First-principles data

Within r²SCAN+U, tetragonal NdCrO4 (neodymium chromium oxide) (space group I41/amd, tetragonal) is found to have a theoretical specific capacity for lithium insertion of 100 mAh/g and an average Li intercalation voltage of 2.66 V.
La2NiCu3 (space group Pmm2) was studied in DFT-r2SCAN, where its formation enthalpy equals -0.21 eV atom⁻¹.